1. Zr3N (Cmcm): r²SCAN density 6.36 g/cm³, energy above competing phases 125 meV/atom, cohesive energy 6.38 eV/atom, states at Fermi level 0.87 per eV per atom